formula  space group  case  theory  remark  result  observed
Li3BiSe4  I-42m  -  LDA  doubtful  conduction-band effective mass 0.59 mₑ  -
AlInPSb  Pm  -  MS-B86bl  doubtful: it includes the strain energy of another functional's geometry  enthalpy of formation -0.2 eV atom⁻¹  -
tetragonal Al5P2As3  I-4m2  1 GPa  mBJ  -  median optical excitation energy 5.246 eV  -
L10 FeNi  P4/mmm  -  r2SCAN  -  N(E) within ~0.2 eV of EF 0.571 states/eV per atom; mean carrier speed at the Fermi energy 5.243 10⁵ m/s; spin polarisation near the Fermi level -50.91 %; highest spin magnetic moment among all atomic sites 2.841 μ_B  Fe0.5Ni0.5 (alloy, Fm-3m): ordered moment = 2.6 μB (for Fe, neutron diffraction and magnetometry)
orthorhombic Pb4SnSe2Te3  Imm2  -  GFN1-xTB (tight binding)  -  lowest zone-centre optic mode frequency (negative when imaginary) -70.16 cm^-1  -
Ag3Cd2SbO6  C2/m  -  HSE06  -  conduction-band effective mass 0.33 mₑ  -
orthorhombic CrCo2  Cmcm  -  PBEsol  -  lowest zone-centre optic mode frequency (negative when imaginary) 152.0 cm^-1  -
trigonal InSiTe3  P-31m  under biaxial strain of +0.5% in the (0001) plane  r²SCAN+D3(BJ)  -  total energy per atom referenced to zero strain 0.493 meV atom⁻¹; mean in-plane stress (negative in compression) 0.506 GPa  -
orthorhombic zirconium trisulphide  Cmcm  uniaxial strain ε = +0.5% along [001]  HSE06+D3  -  conduction-band effective mass 0.71 mₑ  -
trigonal TaOsAgO6  P312  -  MACE-MPA-0 (machine-learned potential)  without LO-TO splitting  ω_max(Γ) 675 cm^-1  -
orthorhombic Fe5Pt4Ni  Pmmm  -  MACE-MPA-0 (machine-learned potential)  -  enthalpy of formation -0.2 eV atom⁻¹  -
L11 PtCu  -  -  OFR2  -  N(E) within ~0.2 eV of EF 0.427 states/eV per atom; mean carrier speed at the Fermi energy 7.371 10⁵ m/s  -
CrRu3Co2  Amm2  -  PBEsol  -  cell volume per atom 12 Å³ per atom  -
orthorhombic YBiO2Se  Cmcm  under biaxial strain of -1.2% in the (100) plane  PBEsol  -  cell volume per atom 17 Å³ per atom  -
orthorhombic Bi2SbTe4  Imma  -  LDA  -  enthalpy of formation -0.1 eV atom⁻¹  -
tetragonal dizirconium silicide  I4/mcm  uniaxial strain ε = -0.75% along [001]  r2SCAN  -  unit-cell edge length a 6.644 Å; unit cell dimension c 5.252 Å; volumetric mass density 6.031 g/cm^3; average nearest-neighbour interatomic distance 2.761 Å; shortest bond length from Si to its first coordination sphere 2.626 Å; longest Si bond length in the first coordination shell 2.828 Å  unstrained Zr2Si (C16, I4/mcm): a = 6.609, c = 5.298 Å; unstrained Zr2Si (I4/mcm): density = 5.99 g/cm³
rhombohedral Na2FeRuO6  R-3  -  r2SCAN  doubtful: it includes the strain energy of another functional's geometry  enthalpy of formation -1.3 eV atom⁻¹  -
C4H14I2CoN2O6  P21/c  -  PBEsol+DMFT  -  largest local d moment surviving at long times in the paramagnet 2.862 μ_B; largest instantaneous d-shell moment m_inst 2.886 μ_B  -
CaCuO2  P21/m  at 4 GPa  HSE06  -  N(E) within ~0.2 eV of EF 0.159 states/eV per atom  -
triclinic In5As2P2Sb  P1  P1 ordering, 67% unlike pairs  HSE06  -  cell volume per atom 28 Å³ per atom  -
tetragonal Pb2ZrO4  I4/mmm  12 GPa  HSE06  -  unit-cell edge length a 4.034 Å; unit cell dimension c 12.50 Å; volumetric mass density 9.297 g/cm^3; average nearest-neighbour interatomic distance 2.111 Å; ⟨dNN⟩ (Zr site, 6-fold coordination) 2.042 Å  -
orthorhombic Nb4Al  Fmmm  -  optB88-vdW  -  calculated electronic band gap 0.0 eV  -
rhombohedral InGaAl2P4  R3m  -  LDA  doubtful: it includes the strain energy of another functional's geometry  enthalpy of formation -0.4 eV atom⁻¹  -
tetragonal PdAu4Ag3  I4/mmm  under biaxial strain of -1.2% in the (001) plane  HSE06  -  cell volume per atom 17 Å³ per atom  -